## an O vacancy with added 2 F near the interface of Al2O3 on cation-terminated In0.5Ga0.5As(001), 0.1 Å into the In0.5Ga0.5As from interface 1, the upper cation-terminated (001) face of In0.5Ga0.5As against Al2O3
HSE06 hybrid DFT results
remark: one site in one model; a nearby site is lower; a lower state of another sort isn't counted; not checked against measurements
binding energy (positive if bound) relative to 2 separate atoms of interstitial F 4.3 Å into the amorphous Al2O3 (Fermi level at the VBM of In0.5Ga0.5As): 1.33 eV
binding energy (positive if bound) relative to 2 separate atoms of interstitial F 4.3 Å into the amorphous Al2O3 (Fermi level at mid-gap of In0.5Ga0.5As): 0.81 eV
binding energy (positive if bound) relative to 2 separate atoms of interstitial F 4.3 Å into the amorphous Al2O3 (Fermi level at the CBM of In0.5Ga0.5As): 0.29 eV